With DFT (PBEsol), we obtain for the jump of one solute Ti atom into a neighboring Ru vacancy in Ru [P63/mmc] (2.7 Å jump with fractional vector 1, 1, 0) (remark: not checked against measurements) an activation barrier for the jump of 1.06 eV. With ωB97M-V/C-PCM//B3LYP-D4 with no outer waters, we obtain for the aqueous half-reaction [MoO2F(OH)(H2O)2] + H⁺ + e⁻ ⇌ [MoOF(OH)2(H2O)2] (remark: the same calculation in ωB97M-V/SMD missed its lab check) an E°_red (vs. SHE) of 0.19 V. Calculations on gaseous Ga(NHtBu)3 with PBE0-D3(BJ) yield a R(Ga-N), central atom-ligand of 1.822 Å, an intrinsic atomic orbital charge on the central Ga of 0.92 e and a net atomic charge of the central gallium atom by Bader partitioning of 1.66 e. With PBEsol ΔSCF on r²SCAN+rVV10 geometries, we obtain for a C atom (in C5H13AlO; bonded to H, O and 2 C) of reacted AlMe2(OiPr) (inserted into a surface Si-O bond) on dehydrated amorphous SiO2 with strained, exposed Si sites and 1.4 free OH/nm² (at a coverage of 0.69/nm²) (remark: not checked against measurements; one small patch, and a learned potential made the glass; the surface is metastable, as it has a lower form; other products may be lower) a C 1s core-level shift (CLS) referenced to the C atom with H, O and 2 C neighbors in gas-phase Al(CH3)2(OiPr) of 1.23 eV. Calculations on interstitial Cr in zinc-blende AlP [F-43m] (with the pure elements as reservoirs) with r²SCAN with HSE06 band edges (remark: a lower state may be missing; not checked against measurements) yield a ΔHf (EF = E_VBM + Eg/2) of 1.28 eV and a stable charge state q at midgap EF of 1 e. With r²SCAN-D4//ωB97X-D3(BJ), we obtain for the gas-phase ion-pair formation e⁻ + BH(OMe) → B(OMe)⁺ + H⁻ + e⁻ (remark: not checked against measurements) a minimum energy thermochemically required for the reaction at 0 K of 10.63 eV. With r²SCAN on r²SCAN+rVV10 geometries, we obtain for 2H-phase MoTe2 (P63/mmc) with 12.5% substitution of Nb for Mo (dopant density 1.6×10²¹ cm⁻³) (layered bulk crystal, periodic neutral dopants, pristine r2SCAN+rVV10 cell, no SOC) (remark: the same calculation in HSE06 missed its lab check) a rigid-band m*_opt of the dopant-free host at matched hole concentration of 1.42 m₀ and a ħω_p (unscreened, undoped host in the RBA, equal hole density) of 1.25 eV. With r²SCAN+rVV10, we obtain for the etch step (*Si)SiF3 + HF(g) + H2O(g) → *SiH + H2O(g) + SiF4(g) (HF breaking the last Si-Si back bond, with H2O as the proton's relay) on Si(111) with a monolayer of H (one on each outermost Si atom) (simulation box with 1.15 nm² in-plane area) an interatomic distance between the newly bonded Si and H atoms in the product of 1.50 Å. With PBEsol on r²SCAN+rVV10 geometries, we obtain for a free-standing (001) film of 6 cation layers cut from antipolar orthorhombic (Pbca) HfO2 (indexed on a 10.0 × 5.2 × 5.0 Å cell, in-plane lattice relaxed, with areas as cut, bare) (remark: not checked against measurements) an E_surf (mean of both faces) of 1.76 J/m2, an energy difference E − Em (m: bulk monoclinic P21/c phase) of 519.1 meV per cation, a ΔE_bulk of the parent phase relative to the m-phase (P21/c) of 42.3 meV per cation and an abs(E_vac(top face) − E_vac(bottom face)) of 0.00 eV. With HSE06 hybrid DFT, we obtain for interstitial O in amorphous In-Ga-Zn-O with an In:Ga:Zn atomic ratio of 1:3:6 (where, in charge state 0, a peroxide bond joins an O lying 1.92 Å from Ga and 2.23 Å from Zn to an O lying 1.92 and 1.94 Å from two Ga atoms) (remark: a learned potential made the glass; not checked against measurements, and a related check on crystals missed; a single hole may be bound too weakly; one site in one model; a lower form of another sort isn't counted) an effective electron correlation energy (U) of -1.09 eV. Calculations on Ti diffusion via vacancies in ditantalum nitride [P-31m] (Ta-site substitutional–vacancy pair, vacancy also on the Ta site) with r2SCAN meta-GGA (remark: not checked against measurements; activation energies built on it missed their lab check) yield a migration barrier within the (001) plane of 3.57 eV, an Em (3D), upper bound of 4.17 eV and an E_saddle,max (solute hops) − E_min (solute–vacancy pair) of 3.57 eV. With B3LYP-D4/C-PCM with 12 explicit outer waters, we obtain for [Ru(C2H6NO)(H2O)4]2+ in water (octahedral, doublet, ligand bound by 1 alcohol O and 1 amine N; ligand, in any protonation state: ethanolamine) a mean bond length from Ru to the ligand's alcohol O of 1.946 Å, an avg. d(Ru–N_amine) of 2.086 Å, an average Ru–Ow bond distance of 2.097 Å, a total number of HBs donated to the outer solvating waters of 9 and a nHB accepted from outer-shell waters of 2.